Computed values

Within r2SCAN+U, tetragonal URb3F8 (I4/mmm) is found to have an absolute value of the spin moment μ_S at the U site (SOC included) of 0.80 Bohr magnetons and a net μ_spin (SOC) of 0.93 μB per formula unit. Within r2SCAN+U+rVV10, orthorhombic NiI2F2 (Cmmm) is found to have an absolute value of the spin moment μ_S at the Ni site (SOC included) of 1.34 Bohr magnetons and a net μ_spin (SOC) of 1.53 μB per formula unit. tetragonal MnCuI4 (I-4) was studied in r2SCAN+U+rVV10, where its absolute value of the spin moment μ_S at the Cu site (SOC included) equals 0.23 Bohr magnetons, its absolute value of the spin moment μ_S at the Mn site (SOC included) equals 4.45 Bohr magnetons and its net μ_spin (SOC) equals 4.13 μB per formula unit. tetragonal Pu2RhN2 (I4/mmm) was studied in DFT-r2SCAN, where its absolute value of the spin moment μ_S at the Pu site (SOC included) equals 3.65 Bohr magnetons. monoclinic NpSc2Rb2Te6 (C2/m) was studied in r2SCAN+rVV10, where its absolute value of the spin moment μ_S at the Np site (SOC included) equals 3.11 Bohr magnetons. orthorhombic InAuEu (Pnma) was studied in DFT-r2SCAN, where its absolute value of the spin moment μ_S at the Eu site (SOC included) equals 6.79 Bohr magnetons. Within DFT-r2SCAN, orthorhombic AuPt3O6 (Cmmm) is found to have an absolute value of the spin moment μ_S at the Au site (SOC included) of 0.37 Bohr magnetons and a net μ_spin (SOC) of 0.75 μB per formula unit. Within r2SCAN+rVV10, monoclinic PuTh2Sr3As6 (C2/m) is found to have an absolute value of the spin moment μ_S at the Pu site (SOC included) of 4.19 Bohr magnetons. tetragonal PdTi2Sb (P4/mmm) was studied in DFT-r2SCAN, where its absolute value of the spin moment μ_S at the Ti site (SOC included) equals 0.84 Bohr magnetons. Within DFT-r2SCAN, monoclinic OsNa2Rb3O6 (C2/m) is found to have an absolute value of the spin moment μ_S at the Os site (SOC included) of 0.39 Bohr magnetons and a net μ_spin (SOC) of 0.93 μB per formula unit. Within r2SCAN+rVV10, C22H36F8I2N2O2 (P-1) is found to have an absolute value of the spin moment μ_S at the O site (SOC included) of 0.22 Bohr magnetons and an absolute value of the spin moment μ_S at the N site (SOC included) of 0.25 Bohr magnetons. Li2Hg(HF2)F4 (C2/m) was studied in DFT-r2SCAN, where its absolute value of the spin moment μ_S at the Hg site (SOC included) equals 0.32 Bohr magnetons. triclinic BiAg2KF8 (P-1) was studied in DFT-r2SCAN, where its absolute value of the spin moment μ_S at the Ag site (SOC included) equals 0.53 Bohr magnetons. Within r2SCAN+U+rVV10, KTlCoCl4 (P21/m) is found to have an absolute value of the spin moment μ_S at the Co site (SOC included) of 2.56 Bohr magnetons. Within DFT-r2SCAN, monoclinic VNpTlO6 (C2) is found to have an absolute value of the spin moment μ_S at the Np site (SOC included) of 0.74 Bohr magnetons and a net μ_spin (SOC) of 0.93 μB per formula unit. Within DFT-r2SCAN, monoclinic HfCoNaS3 (P2_1/m) is found to have an absolute value of the spin moment μ_S at the Co site (SOC included) of 1.89 Bohr magnetons and a net μ_spin (SOC) of 2.00 μB per formula unit. Within DFT-r2SCAN, WFe3Ni12 (P4/mmm) is found to have an absolute value of the spin moment μ_S at the Fe site (SOC included) of 3.24 Bohr magnetons. monoclinic VRbTe2 (C2/c) was studied in r2SCAN+rVV10, where its absolute value of the spin moment μ_S at the V site (SOC included) equals 1.99 Bohr magnetons and its net μ_spin (SOC) equals 2.01 μB per formula unit. L10 PtPd was studied in DFT-r2SCAN, where its absolute value of the spin moment μ_S at the Pd site (SOC included) equals 0.00 Bohr magnetons, its absolute value of the spin moment μ_S at the Pt site (SOC included) equals 0.00 Bohr magnetons and its net μ_spin (SOC) equals 0.00 μB per formula unit. Within DFT-r2SCAN, Fe2Pd9Sb (P4/mmm) is found to have an absolute value of the spin moment μ_S at the Fe site (SOC included) of 3.61 Bohr magnetons. Within DFT-r2SCAN, rhombohedral ZnPt2CoSc4 (R-3m) is found to have an absolute value of the spin moment μ_S at the Co site (SOC included) of 1.61 Bohr magnetons. Within DFT-r2SCAN, Li4CuOsO6 (C2) is found to have an absolute value of the spin moment μ_S at the Cu site (SOC included) of 0.82 Bohr magnetons, an absolute value of the spin moment μ_S at the Os site (SOC included) of 1.11 Bohr magnetons and a net μ_spin (SOC) of 0.91 μB per formula unit. monoclinic MnPbNaCl6 (C2) was studied in r2SCAN+U+rVV10, where its absolute value of the spin moment μ_S at the Mn site (SOC included) equals 3.82 Bohr magnetons and its net μ_spin (SOC) equals 4.00 μB per formula unit. Within DFT-r2SCAN, trigonal CrMg2PuH8 (P-3m1) is found to have an absolute value of the spin moment μ_S at the Pu site (SOC included) of 4.38 Bohr magnetons, an absolute value of the spin moment μ_S at the Cr site (SOC included) of 0.94 Bohr magnetons and a net μ_spin (SOC) of 3.84 μB per formula unit. LiUBr5 (C2/c) was studied in r2SCAN+U, where its absolute value of the spin moment μ_S at the U site (SOC included) equals 1.84 Bohr magnetons and its net μ_spin (SOC) equals 1.90 μB per formula unit. orthorhombic UCs2Se3 (Cmcm) was studied in r2SCAN+rVV10, where its absolute value of the spin moment μ_S at the U site (SOC included) equals 1.77 Bohr magnetons. tetragonal Np2Ba3O7 (I4/mmm) was studied in r2SCAN+U, where its absolute value of the spin moment μ_S at the Np site (SOC included) equals 2.45 Bohr magnetons. Within r2SCAN+U+rVV10, trigonal MnTlAsI6 (P312) is found to have an absolute value of the spin moment μ_S at the Mn site (SOC included) of 4.60 Bohr magnetons. monoclinic Ni2K2TeO6 (C2/m) was studied in r2SCAN+U, where its absolute value of the spin moment μ_S at the Ni site (SOC included) equals 1.69 Bohr magnetons. monoclinic NpScNa2S4 (P2/m) was studied in DFT-r2SCAN, where its absolute value of the spin moment μ_S at the Np site (SOC included) equals 3.40 Bohr magnetons and its net μ_spin (SOC) equals 3.87 μB per formula unit. monoclinic VHf3S8 (C2/m) was studied in r2SCAN+rVV10, where its absolute value of the spin moment μ_S at the V site (SOC included) equals 1.10 Bohr magnetons and its net μ_spin (SOC) equals 1.01 μB per formula unit. cubic TcHfBa2O6 (Fm-3m) was studied in DFT-r2SCAN, where its absolute value of the spin moment μ_S at the Tc site (SOC included) equals 1.66 Bohr magnetons.